Simulation summary

formula; symmetry; case; observed; theory; remark; result
Ni2TiO4; P4322, No. 95; -; -; DFT (r2SCAN); -; "maximum atomic magnetic moment μ_max 1.58 μB; magnetization 0.00 T; energy advantage of parallel spin alignment over the best alternative arrangement -20 meV per magnetic atom"
ScIn3S6; I41/amd; -; -; hybrid DFT (HSE06); -; magnetic moment 0.00 μB per atom
Ba2InNbO6; Fm-3m; -; -; DD-RSH-CAM with spin-orbit coupling; -; calculated smallest vertical gap relative to the band gap E_g, both from DD-RSH-CAM 0.06 eV
half-Heusler MgPdSb; F-43m; -; -; RPBE; -; oxygen adsorption energy calculated with the RPBE functional 0.32 eV
Sr7Co6O19; P2/c; -; -; DFT (r2SCAN); the magnetic order is undecided; "maximum atomic magnetic moment μ_max 0.83 μB; magnetization 0.18 T"
SbTe; P-3m1, No. 164; -; -; r2SCAN+D4; -; magnetic moment 0.00 μB per atom
Lu2CdS4; Fd-3m; -; density = 5.85 g/cm³ (spinel); DFT (r2SCAN); -; "D_calc 5.78 g/cm3; formation energy ΔE_cp relative to the most competing phases -23 meV atom⁻¹; crystal binding energy relative to isolated atoms 4.97 eV per atom"
Hf2CN; R-3m, No. 166; (10-14) surface; -; RPBE; -; nitrogen adsorption energy calculated with the RPBE functional 0.30 eV
Hf2Mn3Ir; P63/mmc, No. 194; -; -; DFT (r2SCAN); the magnetic order is undecided; magnetic moment 0.00 μB per atom
Ta3Ni; P42/n, No. 86; -; -; DFT (r2SCAN); -; calculated bandgap energy 0.00 eV
K2TeO3; P-3, No. 147; -; -; DFT (r2SCAN); -; "D_calc 3.49 g/cm3; formation energy ΔE_cp relative to the most competing phases -104 meV atom⁻¹; crystal binding energy relative to isolated atoms 3.72 eV per atom"
brannerite-type MgV2O6; C2/m, No. 12; face: (1 0 -1); -; DFT (r2SCAN); -; "average surface energy γ_avg of the Wulff particle 0.65 J/m^2; area fraction of the dominant facet family in the Wulff shape 29 %; flatness of the equilibrium crystal habit 1.378; elongation of the Wulff shape 1.03; Wulff crystal sphericity 0.88; formation energy of a 5 nm nanoparticle -2.601 eV per atom"
Ca3Mo2O7; Cmc21, No. 36; -; -; DFT (r2SCAN); -; "E(lowest non-altermagnetic order) − E(lowest altermagnetic order) 0.0 meV per magnetic atom; mean altermagnetic band splitting 0.018 eV; max. AM spin splitting 0.07 eV"
CdHf2N3; Pnma, No. 62; -; -; DFT (r2SCAN); -; magnetic moment 0.00 μB per atom
Mo3N2; R-3m, No. 166; -; -; hybrid DFT (HSE06); -; calculated bandgap energy 0.00 eV
Ho6Pd2In; Immm, No. 71; -; -; DFT (r2SCAN); -; "modulus of elasticity in shear 28 GPa; Young's modulus of elasticity 73 GPa"
Ti2VO5; C2/c, No. 15; -; -; DFT (r2SCAN); -; "maximum atomic magnetic moment μ_max 1.84 μB; magnetization 0.00 T; energy advantage of parallel spin alignment over the best alternative arrangement -3 meV per magnetic atom"
CuCrTeO6; P42nm, No. 102; (110) surface; -; r2SCAN+U; -; surface energy per unit area 0.74 J/m^2
LaMg4Ni; Pmma; -; -; DFT (r2SCAN); -; average volume per atom 22.8 A^3/atom
SrNb8O14; Pbam, No. 55; lithium at an interstitial site; -; DFT (r2SCAN); -; "excess volume of the cell with one added Li atom over the pristine cell 5.8 Å³; change in total magnetization of the cell upon insertion of one Li atom 0.00 μB"
BiAuO2; C2/c, No. 15; -; -; G0W0 with spin-orbit coupling; -; calculated bandgap energy 2.24 eV
La5Nb2O12; C2/m; -; -; DFT (r2SCAN); -; "maximum atomic magnetic moment μ_max 0.20 μB; magnetization 0.00 T; energy advantage of parallel spin alignment over the best alternative arrangement -4 meV per magnetic atom"
Mg4Ni5Sb4; R3m, No. 160; -; -; DFT (PBEsol); -; K_0 100 GPa
Cu3VO6; Cmc21, No. 36; (100) surface, against: InP; -; DFT (r2SCAN); -; "E_vac − E_VBM (semilocal DFT) 6.97 eV; electron affinity χ from a semilocal functional 6.23 eV; semilocal CBO vs. InP -1.89 eV; VBO for holes coming from InP (non-hybrid DFT) 1.60 eV; lowest charge injection barrier from InP with no hybrid-functional correction -1.89 eV"